Computed values

[ωB97X-D3(BJ)] gaseous Nb(SiMe3)Cl4⁻, doublet, anion of: tetrachloro(trimethylsilyl)niobium: Hirshfeld charge of the niobium atom = 0.48 e, Hirshfeld charge of the Si(CH3)3 ligand = -0.26 e, minimum Hirshfeld charge on a single Cl atom = -0.33 e, most positive Hirshfeld charge on a single Cl atom = -0.27 e, Hirshfeld spin population on the Nb atom = 0.82, Hirshfeld spin population on the trimethylsilyl ligand = 0.03
[ωB97X-D3(BJ)] gaseous Nb(CF3)Cl4⁺, doublet, cation of: tetrachloro(trifluoromethyl)niobium: Hirshfeld charge of the niobium atom = 0.80 e, Hirshfeld charge of the trifluoromethyl group = 0.14 e, Hirshfeld partial charge on each chlorine atom = 0.01 e, Hirshfeld spin population on the Nb atom = 0.07, trifluoromethyl ligand spin population (Hirshfeld analysis) = 0.82, Hirshfeld spin population on each Cl atom = 0.03